Ni4CuAgPb2 (P21/m), 2 + 2 superlattice by MACE-MPA-0 (machine-learned potential) (remark: doubtful) => bulk modulus 101 GPa